Q: What does rev-vdW-DF2 give for Ti substituting for In in φ-AgIn2 [I4/mcm] (1 in 16)?
A: The D(E) averaged from about 0.4 eV below to about 0.4 eV above EF is 0.504 states/eV per atom, the spin polarization near EF is 8.69 %, the total spin moment ms of the cell is 0.973 μ_B and the maximum site-projected spin moment is 0.808 μ_B.

Q: What does HSE06+D3(BJ) give for P substituting for S (next to 2 Hf and 1 Zr) in HfZr2S3Te3 [P1] (1 in 12)?
A: The D(E) averaged from about 0.4 eV below to about 0.4 eV above EF is 0.106 states/eV per atom.